Computed values

Calculations on molybdenum thermal ALD on the Mo(110) surface by alternating MoCl$_4$ and CH$_3$OH pulses (doses: 10 Pa for 2 s then 100 Pa for 10 s, with 5 s purges) with a mean-field microkinetic model on optB88-vdW//rev-vdW-DF2 (worse than guessing on published processes) (remark: this model missed its lab check; saturation is unsure, as dense layers rebuild the surface; no growth of Mo; that may be false, as this functional puts deposition too far uphill) yield a net Mo growth per cycle (200 °C) of 0.00 atoms/nm² and a net Mo growth per cycle (300 °C) of 0.00 atoms/nm².